DFT results

r²SCAN+U+rVV10 run on MnGa2Cl4 (Pbam) finished: total magnetic moment per atom = 0.00 μ_B/atom
r²SCAN+rVV10 run on C11H11NO5Zn (P21) finished: density = 1.80 g/cc
r²SCAN+rVV10 run on C30H44P2PtS2 (P-1) finished: density of states effective mass for electrons = 7.5 mₑ, effective density of states for electrons at T = 300 K = 5.1e+20 cm⁻³, splitting between the lowest and second-lowest conduction bands = 0.21 eV, mh* = 9.5 mₑ, mh* (DOS) = 11 mₑ, effective density of states in the valence band at 300 K = 9.7e+20 cm⁻³
r²SCAN+rVV10 run on Na2AgBr2Cl (I4/mmm) finished: ab-plane effective electron mass = 0.37 mₑ, me* along c = 0.33 mₑ
r2SCAN meta-GGA run on Ba2CaAsO6 (Fm-3m) finished: imaginary part of the interband dielectric function at 3 eV = 0.01, imaginary part of the interband dielectric function at 5 eV = 0.24
r²SCAN with spin–orbit coupling run on Fr2AsCl5 (I4mm) finished: magnitude of the valence-band spin splitting = 0.00 meV, spin splitting ΔCB = 1 meV
HSE06 hybrid DFT run on PbRu2O6 (P-31m) finished: calculated band-gap energy = 1.28 eV
r2SCAN meta-GGA run on MoAl2 (Cmcm) finished: avg. Im ε_inter for λ from 800 to 2500 nm = 17